r2SCAN+rVV10 predicts that rhombohedral BeNiHfS4 (beryllium nickel hafnium sulfide) (R-3m) has a net magnetic moment of 0.0 μB per atom.
DFT-r2SCAN gives rhombohedral Mg2HgO3 (magnesium mercury oxide) (R-3m) a net magnetic moment of 0.0 μB per atom.
r2SCAN+rVV10 predicts that MgSc2TaS6 (P-31m) (remark: the magnetic order is undecided) has a net magnetic moment of 0.1 μB per atom.
r2SCAN+rVV10 predicts that monoclinic Hg3Bi2P4 (mercury bismuth phosphide) (Pm) has a net magnetic moment of 0.0 μB per atom.
DFT-r2SCAN gives ZnMo2O7 (C2) a net magnetic moment of 0.0 μB per atom.
r2SCAN+rVV10 gives Au2CdZn (Fm-3m) a net magnetic moment of 0.0 μB per atom.
DFT-r2SCAN gives trigonal Nb3Pd4C3 (niobium palladium carbide) (P3) (remark: the magnetic order is undecided) a net magnetic moment of 0.1 μB per atom.
DFT-HSE06 predicts that Ca3CrO4 (Pmmm) has a net magnetic moment of 0.0 μB per atom.
r2SCAN+U gives triclinic Cs3CoFe3O8 (cesium cobalt iron oxide) (P1) a net magnetic moment of 0.0 μB per atom.
r2SCAN+rVV10 gives orthorhombic VSbP (Pmn2_1) a net magnetic moment of 0.6 μB per atom.
DFT-r2SCAN gives monoclinic SrHfSnS5 (strontium hafnium tin sulfide) (C2/m) a net magnetic moment of 0.0 μB per atom.
r2SCAN+U gives triclinic Cr5VO10 (chromium vanadium oxide) (P1) (remark: the magnetic order is undecided) a net magnetic moment of 0.9 μB per atom.
DFT-r2SCAN predicts that Ge5Si3O16 (C2) has a net magnetic moment of 0.0 μB per atom.
r2SCAN+U gives Ni3Cr4NbO12 (P1) (remark: the magnetic order is undecided) a net magnetic moment of 0.2 μB per atom.
DFT-r2SCAN gives rhombohedral Hf2Ta4Co6Si (hafnium tantalum cobalt silicide) (R-3m) a net magnetic moment of 0.0 μB per atom.
DFT-r2SCAN gives monoclinic Zr-Cr-Bi compound Zr2Cr3Bi (P2_1/m) a net magnetic moment of 0.0 μB per atom.